Task: estimate the rev-vdW-DF2//r2SCAN+rVV10 result for C2H6 adsorbed on hydroxylated wurtzite ZnO(0001), with 5.6 bridging OH per nm² (coverage 0.92 per nm², intact) (remark: not checked against measurements; the slab has an unscreened polarization field).
Answer: Ead (negative values indicate attraction to the surface) -0.24 eV

Task: estimate the r2SCAN on r2SCAN+rVV10 geometries result for a surface Si atom (bonded to 4 O, and to N of the adsorbate; 1.0 Å below the adsorbate-free surface's top heavy atom) beside intact adsorbed Sn(NMe2)4 on dehydrated a-SiO2 surface carrying free OH groups (1.4 per nm²) alongside strained, exposed Si atoms (adsorbed at a surface density of 0.69 × 10¹⁴ per cm²) (remark: one small patch, and a learned potential made the glass; the surface is metastable, as it has a lower form).
Answer: ground-state Bader charge of Si 3.19 e and final-state Bader charge of Si, including the core-hole charge 3.23 e

Task: estimate the r2SCAN+rVV10 result for the reaction Zr-O + HBr → Zr-Br + H-O of one molecule with one Zr-O bond in non-crystalline ZrO2 (one representative bond, d(Zr–O) = 2.18 Å, forming ∠Zr–O–Zr = 102° and 103°, attacked Zr bound to 7 O, leaving O to 3 Zr) (remark: barely checked against measurements; a learned potential made the glass; other bonds change too; probably about 0.2 eV too low, to judge by coupled cluster on molecules; the search is unsure in glasses with a metal; the attacked bond doesn't fully break).
Answer: TS energy (relative to the isolated molecule and bare glass) 4.23 eV and activation energy Ea from the lowest-energy pre-reaction state at the bond 0.16 eV

Task: estimate the transition-state theory with Eckart tunneling on PBE0-D3(BJ)//ωB97X-D3(BJ) result for the gas-phase addition Mo((CH3)3CN)2Cl2 + SiH2Cl2 → Mo(SiH2ClNC(CH3)3)((CH3)3CN)Cl3 (remark: not checked against measurements; part of the path wasn't followed, so the barrier may be higher; may be far slower at low pressure).
Answer: log10 of the high-pressure-limit rate constant (cm³ molecule⁻¹ s⁻¹) at 100 °C -25.1, log10 of the high-pressure-limit rate constant (cm³ molecule⁻¹ s⁻¹) at 200 °C -23.3, log10 of the high-pressure-limit rate constant (cm³ molecule⁻¹ s⁻¹) at 300 °C -22.1 and log10 of the high-pressure-limit rate constant (cm³ molecule⁻¹ s⁻¹) at 400 °C -21.2

Task: estimate the PBE0-D3(BJ)/SMD//B3LYP-D4 result for the aqueous oxidation of the Si-As bond of SiH2(OH)-AsH2 (a cluster model of arsenic-doped silicon) by H2O2 with HCl (nonconcerted oxidation, 3 additional explicit H₂O, 1 M preformed etchant complex) (remark: this method missed its lab check; the change with temperature is unreliable).
Answer: log10(k_Eyring/s⁻¹) per bond at 80 °C with 1 mol/L pre-associated etchant 0.1

Q: What does LAK with a full core hole on r2SCAN geometries give for an O atom (of a hydroxyl; neighbours In at 2.11 Å (which has 6 O), In at 2.20 Å (6 O), In at 2.33 Å (6 O); H at 0.974 Å; 0.97 Å from the defect) at interstitial H (charge +1; as a hydroxyl; nearest metals In at 2.5 Å, In at 2.6 Å, In at 2.6 Å, In at 3.0 Å and In at 3.4 Å) in amorphous In2O3 (a-In2O3) (1 eV smearing, energy calibration from the experimental ZnO peak position) (remark: not checked against measurements; a learned potential made the glass)?
A: The maximum cross-section σ_max of the 1st of 2 O K-edge absorption peaks is 2.02 Mb and the O K-edge XAS peak cross-section (peak 2 of 2) is 0.78 Mb.

Q: What does optB88-vdW//rev-vdW-DF2 give for the SiH4 adsorbate on the Si termination of TiSi2(111) (C54 structure) with an existing chlorine adlayer of 10.3 atoms nm⁻² (surface cell area 1.36 nm²) (remark: the same calculation in rev-vdW-DF2 missed its lab check on clean surfaces; the surface itself rearranges; the layer rearranges into a lower form than its reference; a pose with a barely broken bond is lower; an adsorbed state may be short-lived; the layer has a lower arrangement that the search missed; may include a further rebuilding of the surface)?
A: The shift in adsorption energy vs. the clean surface (positive if weaker) is -0.04 eV.

Task: estimate the rev-vdW-DF2 result for the band of the symmetric N-C stretch of CH3 bonded to N (one mode per cell) at the reacting site before the step NMe2* → NMe* + CH3* (earlier: NMe2 is adsorbed alone) on clean Mo(110) surface (cell area 1.1 nm²) (remark: not checked against measurements).
Answer: infrared band strength per cell for out-of-plane polarisation 7.8 km/mol

Task: estimate the r2SCAN on HSE06 geometries result for Ca on Y's site next to a vacancy of O in cubic Y2O3 (space group Ia-3) (charge 0, spin 1/2, on the Y site with 6 O at a mean 2.28 Å, about C1 symmetry, nucleus: Y with 5 O at 2.20 to 2.31 Å, 4.24 Å from the atom with the most spin).
Answer: net spin within the atom's Voronoi cell 0.226 electrons

Task: estimate the HSE06 result for an N atom (bonded to 3 Si at 1.79 to 1.82 Å; 2.4 Å from the defect's centre; 5.0 Å into the amorphous Si3N4 from the interface at the Ga face (0001) of GaN) at an N vacancy (charge -1; 3.7 Å into the amorphous Si3N4 from the interface at the Ga face (0001) of GaN) in a stack of Si3N4/GaN structure with polar interfaces (remark: one small model of the interface; includes a wider rearrangement of the stack; atoms move off their sites; a lower structure may be missing).
Answer: IAO atomic charge of nitrogen in the electronic ground state -1.04 e

Task: estimate the LDA result for HfO2 (polar orthorhombic Pca2₁) doped with Al on 12.5% of the cation sublattice and charge-balanced by vacancies on 3.12% of O sites (film orientation (001), -2% biaxial strain, single quasi-random Hf28Al4O62 supercell, lowest unconstrained path located for switching 32 formula units) (remark: not checked against measurements; a more distorted form of the stress-free polar phase is lower).
Answer: ΔEsw (switching barrier) 1.5 meV per formula unit

Q: What does r2SCAN+rVV10 give for the reaction LaCl3* + pyridine(g) → LaCl3(py)* (py = pyridine) at a top La atom (originally bonded to 6 O) on bare hexagonal La2O3(0001) (1.20 nm² cell) (remark: not checked against measurements; a state may be metastable)?
A: The ligand uptake energy (negative = exothermic) is -0.44 eV.

Task: estimate the LC-ωPBE result for an O vacancy near the interface of Al-doped HfO2/SiO2 on Si(001) (0.8 Å into the amorphous SiO2 from interface 2, the first interface of SiO2 with HfO2, total charge 0, reaction: Si-Si + a free H atom → Si• + H-Si, or a bridge of H) (remark: one path at one site in one model; may include a change elsewhere in the stack; not checked against measurements).
Answer: initial-state total energy relative to the neutral site and atomic H in vacuum 0.13 eV, ETS − E(neutral site) − E(free H atom) 0.18 eV and energy of the final state relative to the neutral site alone and an isolated H atom -0.76 eV

Task: estimate the r2SCAN with semicore states result for an O atom (bonded to 2 In and 2 Zn at 1.96 to 2.39 Å) in amorphous InZnO_x (In/Zn = 5/1) (no defects, quench #4) (remark: such values missed their lab check; a learned potential made the glass; the sign means little, as η is near 1).
Answer: nuclear quadrupole coupling constant C_Q of ¹⁷O 1.50 MHz

Task: estimate the transition-state theory on r2SCAN+rVV10 with PBEsol's prefactor result for a single Os adatom on Rh(110) (remark: this method missed its lab check on barriers; functionals disagree on its spin; the slab's magnetism may be an artefact; the prefactor is assumed, and may be tenfold off).
Answer: exchange frequency per pathway with a surface atom at 25 °C 1000 s⁻¹, exchange frequency per pathway with a surface atom at 100 °C 70000 s⁻¹, exchange frequency per pathway with a surface atom at 250 °C 8.9e+06 s⁻¹ and exchange frequency per pathway with a surface atom at 400 °C 1.3e+08 s⁻¹

Q: What does PBE0-D3(BJ) on r2SCAN+rVV10 geometries give for the reaction As-Se + HCl → As-Cl + H-Se of one molecule with one As-Se bond in non-crystalline As2Se3 (a single typical 2.42 Å bond between the attacked As (bound to 3 Se) and the leaving Se (bound to 2 As, bond angle 100°)) (remark: a learned potential made the glass; a higher saddle may lie on the way)?
A: The theoretical zone-center band gap of the transition-state supercell is 2.21 eV.

Task: estimate the r2SCAN result for the (111) surface of ZnTe (space group F-43m) (21.2 Å slab, with a stepped cut in a cell of 8.65 × 8.65 Å at 60°, on one of the slab's two faces, for the outermost Te atom) (remark: may depend on the slab's thickness).
Answer: q_Bader -0.47 e and minimum Te-Zn distance 2.582 angstrom

Task: estimate the r2SCAN result for tungsten (space group Pm-3n) (A15 structure, uniaxial tension along [111], all other stress components relaxed).
Answer: volumetric strain at a tensile strain of 15% 4.9 %, volumetric strain at a tensile strain of 17.5% 5.4 %, volumetric strain at a tensile strain of 20% 5.9 % and volumetric strain at a tensile strain of 22.5% 6.4 %

Task: estimate the BEEF-vdW on rev-vdW-DF2 geometries result for an ordered monolayer of the phosphonic acid C11H26NO3P (R-PO(OH)2 → RPO3H* + H*, R = 11-aminoundecyl, H* on a surface anion) on bare (0001) surface of α-Al2O3 (remark: this kind of calculation missed its lab check; at one density or more, protons moved, so the layer isn't quite the equation's product; at one density or more, includes a rearrangement of the surface).
Answer: surface coverage that minimizes the energy per molecule (out of 2.56, 3.41 and 5.11) 2.56 molecules/nm²

Q: What does LAK on r2SCAN geometries give for an In atom (neighbours O at 2.11, 2.14, 2.20, 2.23 and 2.37 Å; H at 1.92 Å; nearest metal Zn at 2.96 Å; 1.92 Å from the defect) at an O vacancy holding one H (charge -1; as H on metal; the missing O was bonded to 3 In and 1 Ga; nearest metals Ga at 1.8 Å, In at 2.2 Å, In at 2.4 Å, In at 2.5 Å and Ga at 3.4 Å) in amorphous mixed oxide of indium, gallium and zinc in the atomic proportions 2:1:2 (remark: such values missed their lab check, which had only other elements; a learned potential made the glass; it may ionize in a larger cell; metals trap two of the electrons, and in HSE06 such forms are almost never as stable as charge +1)?
A: The ¹¹⁵In nuclear quadrupole coupling constant (C_Q) is 223 MHz and the EFG asymmetry parameter η is 0.34.

Q: What does r2SCAN give for cleavage along a (100) plane doped with Cr at Ti sites in titanium mononitride (space group Fm-3m) (2.79 Cr/nm² (1 per 4 in-plane primitive cells), charge-neutral cell, cleaved between planes 2.12 Å apart, Ti and N in the outermost layer of both faces)?
A: The cleavage stress σ at an opening of 2.2 Å (unrelaxed) is 2.45 GPa.

Task: estimate the r2SCAN+rVV10 result for the band of the scissor of NH2 bonded to Si (3 modes per cell) at the reacting site before the step N-H* + RuCp2 → N-Ru(C5H5)* + CpH on β-Si3N4(0001) covered with NH2 (6.0 nm⁻²) and NH (6.0 nm⁻²) (cell area 1.5 nm²) (remark: not checked against measurements).
Answer: infrared band strength per cell for out-of-plane polarisation 94 km/mol

Task: estimate the PBEsol result for random substitution of tantalum by iodine in tantalum metal (space group Im-3m) (N_defects/N_sites = 3.0/100).
Answer: d_min(I–I) 3.31 angstrom, minimum I–Ta nearest-neighbor distance 2.74 angstrom and d_min(Ta–Ta) 2.74 angstrom

Task: estimate the r2SCAN+rVV10 result for one F atom on free-standing monolayer h-BN with a four-atom hole (one B and its three neighbours) (where it lands) (remark: bonds of the sheet break open).
Answer: theoretical HOMO–LUMO gap at the Γ point in a periodic sheet of 68 atoms 2.47 eV